{"formula": "tetragonal MgZr2Pd2", "sg": "P42/mnm", "xc": "r²SCAN", "shear modulus [GPa]": 39.2, "Young's modulus [GPa]": 106, "Poisson ratio": 0.36, "density [g/cm³]": 7.22, "hydrostatic bulk modulus [GPa]": 122, "universal anisotropy index": 0.42}
{"formula": "cubic ScBe13", "sg": "Fm-3c", "xc": "r²SCAN", "shear modulus [GPa]": 127, "Young's modulus [GPa]": 278, "Poisson ratio": 0.10, "density [g/cm³]": 2.13, "hydrostatic bulk modulus [GPa]": 115, "universal anisotropy index": 0.13, "expt.": "density = 2.088 g/cm³ (X-ray density)"}